Simulation summary

Within scalar-relativistic r²SCAN, a neutral Ge atom interacting with a neutral Pb atom in vacuum (lowest electronic state identified) is found to have a ΔE from the lowest to the next-lowest electronic configuration found at R = 2 Å of 0.13 eV, a ΔE from the lowest to the next-lowest electronic configuration found at R = 2.2 Å of 0.50 eV and a ΔE from the lowest to the next-lowest electronic configuration found at R = 2.4 Å of 0.07 eV.

Within scalar-relativistic r²SCAN, a neutral Ti atom interacting with a neutral Cu atom in vacuum (lowest electronic state identified) is found to have a ΔE from the lowest to the next-lowest electronic configuration found at R = 0.8 Å of 0.26 eV, a ΔE from the lowest to the next-lowest electronic configuration found at R = 0.9 Å of 0.22 eV, a ΔE from the lowest to the next-lowest electronic configuration found at R = 1 Å of 0.07 eV, a ΔE from the lowest to the next-lowest electronic configuration found at R = 1.1 Å of 0.09 eV, a ΔE from the lowest to the next-lowest electronic configuration found at R = 1.2 Å of 0.20 eV and a ΔE from the lowest to the next-lowest electronic configuration found at R = 1.3 Å of 0.29 eV.

Within scalar-relativistic r²SCAN, a neutral Cr atom interacting with a neutral Ni atom in vacuum (lowest electronic state identified) is found to have a ΔE from the lowest to the next-lowest electronic configuration found at R = 0.25 Å of 0.64 eV, a ΔE from the lowest to the next-lowest electronic configuration found at R = 0.3 Å of 0.29 eV, a ΔE from the lowest to the next-lowest electronic configuration found at R = 0.5 Å of 0.05 eV, a ΔE from the lowest to the next-lowest electronic configuration found at R = 0.6 Å of 0.41 eV, a ΔE from the lowest to the next-lowest electronic configuration found at R = 0.7 Å of 0.92 eV and a ΔE from the lowest to the next-lowest electronic configuration found at R = 0.8 Å of 0.67 eV.

Within scalar-relativistic r²SCAN, an isolated pair of neutral Xe and Os atoms (lowest electronic state found) is found to have a ΔE from the lowest to the next-lowest electronic configuration found at R = 2.6 Å of 0.12 eV, a ΔE from the lowest to the next-lowest electronic configuration found at R = 2.8 Å of 0.14 eV, a ΔE from the lowest to the next-lowest electronic configuration found at R = 3 Å of 0.16 eV and a ΔE from the lowest to the next-lowest electronic configuration found at R = 3.25 Å of 0.18 eV.

Within scalar-relativistic r²SCAN, a neutral Cr atom interacting with a neutral Br atom in vacuum (lowest electronic state identified) is found to have a ΔE from the lowest to the next-lowest electronic configuration found at R = 0.8 Å of 0.68 eV, a ΔE from the lowest to the next-lowest electronic configuration found at R = 1 Å of 0.08 eV, a ΔE from the lowest to the next-lowest electronic configuration found at R = 1.1 Å of 0.15 eV, a ΔE from the lowest to the next-lowest electronic configuration found at R = 1.2 Å of 0.08 eV, a ΔE from the lowest to the next-lowest electronic configuration found at R = 1.3 Å of 0.16 eV and a ΔE from the lowest to the next-lowest electronic configuration found at R = 1.4 Å of 0.37 eV.

a neutral Ca atom interacting with a neutral Sr atom in vacuum (lowest electronic state identified) was studied in scalar-relativistic r²SCAN, where its ΔE from the lowest to the next-lowest electronic configuration found at R = 1.5 Å equals 0.06 eV, its ΔE from the lowest to the next-lowest electronic configuration found at R = 1.6 Å equals 0.19 eV, its ΔE from the lowest to the next-lowest electronic configuration found at R = 1.8 Å equals 0.43 eV, its ΔE from the lowest to the next-lowest electronic configuration found at R = 2 Å equals 0.66 eV, its ΔE from the lowest to the next-lowest electronic configuration found at R = 2.2 Å equals 0.64 eV and its ΔE from the lowest to the next-lowest electronic configuration found at R = 2.4 Å equals 0.49 eV.

Within scalar-relativistic r²SCAN, a neutral Ta atom interacting with a neutral Re atom in vacuum (lowest electronic state identified) is found to have a ΔE from the lowest to the next-lowest electronic configuration found at R = 1 Å of 0.29 eV, a ΔE from the lowest to the next-lowest electronic configuration found at R = 1.1 Å of 0.32 eV, a ΔE from the lowest to the next-lowest electronic configuration found at R = 1.2 Å of 0.34 eV, a ΔE from the lowest to the next-lowest electronic configuration found at R = 1.3 Å of 0.38 eV, a ΔE from the lowest to the next-lowest electronic configuration found at R = 1.4 Å of 0.46 eV and a ΔE from the lowest to the next-lowest electronic configuration found at R = 1.5 Å of 0.61 eV.

a neutral H atom interacting with a neutral Ba atom in vacuum (lowest electronic state identified) was studied in scalar-relativistic r²SCAN, where its ΔE from the lowest to the next-lowest electronic configuration found at R = 0.05 Å equals 0.03 eV, its ΔE from the lowest to the next-lowest electronic configuration found at R = 0.1 Å equals 0.11 eV, its ΔE from the lowest to the next-lowest electronic configuration found at R = 0.125 Å equals 0.27 eV, its ΔE from the lowest to the next-lowest electronic configuration found at R = 0.15 Å equals 0.37 eV, its ΔE from the lowest to the next-lowest electronic configuration found at R = 0.2 Å equals 0.80 eV and its ΔE from the lowest to the next-lowest electronic configuration found at R = 0.4 Å equals 0.58 eV.

Within scalar-relativistic r²SCAN, a neutral P atom interacting with a neutral Hg atom in vacuum (lowest electronic state identified) is found to have a ΔE from the lowest to the next-lowest electronic configuration found at R = 0.5 Å of 0.65 eV, a ΔE from the lowest to the next-lowest electronic configuration found at R = 0.6 Å of 0.53 eV, a ΔE from the lowest to the next-lowest electronic configuration found at R = 0.9 Å of 0.42 eV, a ΔE from the lowest to the next-lowest electronic configuration found at R = 1 Å of 0.90 eV, a ΔE from the lowest to the next-lowest electronic configuration found at R = 1.8 Å of 0.78 eV and a ΔE from the lowest to the next-lowest electronic configuration found at R = 2 Å of 0.28 eV.

Within scalar-relativistic r²SCAN, a neutral Be atom interacting with a neutral Pb atom in vacuum (lowest electronic state identified) is found to have a ΔE from the lowest to the next-lowest electronic configuration found at R = 2.2 Å of 0.85 eV.

Within scalar-relativistic r²SCAN, a neutral He atom interacting with a neutral Ag atom in vacuum (lowest electronic state identified) is found to have a ΔE from the lowest to the next-lowest electronic configuration found at R = 0.3 Å of 0.73 eV, a ΔE from the lowest to the next-lowest electronic configuration found at R = 0.35 Å of 0.86 eV, a ΔE from the lowest to the next-lowest electronic configuration found at R = 0.4 Å of 0.93 eV and a ΔE from the lowest to the next-lowest electronic configuration found at R = 0.45 Å of 0.97 eV.

a neutral C atom interacting with a neutral Rh atom in vacuum (lowest electronic state identified) was studied in scalar-relativistic r²SCAN, where its ΔE from the lowest to the next-lowest electronic configuration found at R = 0.6 Å equals 0.85 eV.

Within scalar-relativistic r²SCAN, an isolated pair of neutral Na and Zn atoms (lowest electronic state found) is found to have a ΔE from the lowest to the next-lowest electronic configuration found at R = 1.8 Å of 0.19 eV, a ΔE from the lowest to the next-lowest electronic configuration found at R = 2 Å of 0.37 eV, a ΔE from the lowest to the next-lowest electronic configuration found at R = 2.2 Å of 0.56 eV, a ΔE from the lowest to the next-lowest electronic configuration found at R = 2.4 Å of 0.74 eV and a ΔE from the lowest to the next-lowest electronic configuration found at R = 2.6 Å of 0.91 eV.

Within scalar-relativistic r²SCAN, a neutral N atom interacting with a neutral Cd atom in vacuum (lowest electronic state identified) is found to have a ΔE from the lowest to the next-lowest electronic configuration found at R = 0.25 Å of 0.36 eV, a ΔE from the lowest to the next-lowest electronic configuration found at R = 0.3 Å of 0.35 eV, a ΔE from the lowest to the next-lowest electronic configuration found at R = 0.35 Å of 0.66 eV, a ΔE from the lowest to the next-lowest electronic configuration found at R = 0.4 Å of 0.48 eV, a ΔE from the lowest to the next-lowest electronic configuration found at R = 0.45 Å of 0.57 eV and a ΔE from the lowest to the next-lowest electronic configuration found at R = 1 Å of 0.80 eV.

a neutral Cr atom interacting with a neutral Mn atom in vacuum (lowest electronic state identified) was studied in scalar-relativistic r²SCAN, where its ΔE from the lowest to the next-lowest electronic configuration found at R = 1.5 Å equals 0.68 eV, its ΔE from the lowest to the next-lowest electronic configuration found at R = 1.6 Å equals 0.31 eV, its ΔE from the lowest to the next-lowest electronic configuration found at R = 1.8 Å equals 0.28 eV, its ΔE from the lowest to the next-lowest electronic configuration found at R = 2 Å equals 0.36 eV and its ΔE from the lowest to the next-lowest electronic configuration found at R = 2.2 Å equals 0.46 eV.

a neutral Sc atom interacting with a neutral In atom in vacuum (lowest electronic state identified) was studied in scalar-relativistic r²SCAN (remark: the basis may hold a barely bound electron too tightly), where its ΔE from the lowest to the next-lowest electronic configuration found at R = 0.25 Å equals 0.49 eV.

a neutral Co atom interacting with a neutral La atom in vacuum (lowest electronic state identified) was studied in scalar-relativistic r²SCAN, where its ΔE from the lowest to the next-lowest electronic configuration found at R = 1.1 Å equals 0.98 eV, its ΔE from the lowest to the next-lowest electronic configuration found at R = 1.2 Å equals 0.75 eV, its ΔE from the lowest to the next-lowest electronic configuration found at R = 1.3 Å equals 0.62 eV, its ΔE from the lowest to the next-lowest electronic configuration found at R = 1.4 Å equals 0.59 eV, its ΔE from the lowest to the next-lowest electronic configuration found at R = 1.5 Å equals 0.60 eV and its ΔE from the lowest to the next-lowest electronic configuration found at R = 1.6 Å equals 0.61 eV.